Calculated properties

Formula	Symmetry	Functional	γ_surf [J/m²]
Tb6RhCd5(012) surface	Immm	r2SCAN	1.10
Sb2TeS2(201) surface	C2/m	r²SCAN+rVV10	0.20